First-principles data

| Crystal | Space group | System | Theory | Result |
|---|---|---|---|---|
| chalcopyrite BCuS$_2$ | - | partner: Ag(001) | r2SCAN | work of adhesion W$_{ad}$ on Ag(001) (r2SCAN) 0.27 J m⁻² |
| Al$_2$O$_6$W | P4$_2$/mnm, #136 | partner: Ag(001) | r2SCAN | work of adhesion W$_{ad}$ on Ag(001) (r2SCAN) 0.29 J m⁻² |
| BC$_4$CuN$_4$ | P$\bar{4}$3m, #215 | - | r2SCAN | work of adhesion W$_{ad}$ on Ag(001) (r2SCAN) 0.07 J m⁻²; interfacial energy with Ag(001) (r2SCAN) 1.22 J m⁻²; r2SCAN wetting ratio with Ag(001) 0.03 |
| Ba$_2$O$_6$SnTi | Fm$\bar{3}$m, #225 | partner: Ag(001) | r2SCAN | work of adhesion W$_{ad}$ on Ag(001) (r2SCAN) 0.93 J m⁻²; r2SCAN wetting ratio with Ag(001) 0.46 |
| InO$_6$SbZn$_2$ | R3, #146 | partner: Ag(001) | r2SCAN | work of adhesion W$_{ad}$ on Ag(001) (r2SCAN) 1.00 J m⁻²; r2SCAN wetting ratio with Ag(001) 0.50 |
| BaO$_6$PbSrTi | I$\bar{4}$, #82 | partner: Ag(001) | r2SCAN | work of adhesion W$_{ad}$ on Ag(001) (r2SCAN) 1.07 J m⁻² |
| Ba$_3$O$_5$Ti | I4/mcm, #140 | partner: Ag(001) | r2SCAN | work of adhesion W$_{ad}$ on Ag(001) (r2SCAN) 0.23 J m⁻²; r2SCAN wetting ratio with Ag(001) 0.11; interfacial energy with Ag(001) (r2SCAN) 1.52 J m⁻² |